With SCAN, we obtain for monoclinic MoNbW₂ (#12) (44% unlike-species pairs, C2/m ordering) a density of states within about 0.4 eV of the Fermi energy of 0.410 states/eV per atom.
With WC, we obtain for tetragonal Fe₉Ni₂Pt (#123) a density of states within about 0.4 eV of the Fermi energy of 1.072 states/eV per atom, a spin polarization near the Fermi level of -38.84 % and a largest atomic spin magnetic moment of 2.641 μB.
With DFT-r2SCAN, we obtain for T2-B₂SiTa₅ (#140) a density of states within about 0.4 eV of the Fermi energy of 0.317 states/eV per atom.
With revPBE, we obtain for monoclinic Ag₃Au₂Bi₂In₅ (#8) a density of states within about 0.4 eV of the Fermi energy of 0.366 states/eV per atom.
With DFT-PBE, we obtain for hexagonal ordered ZrRuAs₀.₅P₀.₅ (#174) a density of states within about 0.4 eV of the Fermi energy of 0.497 states/eV per atom.
With LAK, we obtain for hexagonal AlC₂Ti₃ (#194) a density of states within about 0.4 eV of the Fermi energy of 0.286 states/eV per atom.
With DFT-PBE, we obtain for trigonal Ag₆Au₅In₃ (#156) (-2.25% equibiaxial strain in (0001)) (remark: doubtful) a density of states within about 0.4 eV of the Fermi energy of 0.259 states/eV per atom.
With DFT-r2SCAN, we obtain for monoclinic CGe₃Si₆Sn₂ (#8) a density of states within about 0.4 eV of the Fermi energy of 0.093 states/eV per atom.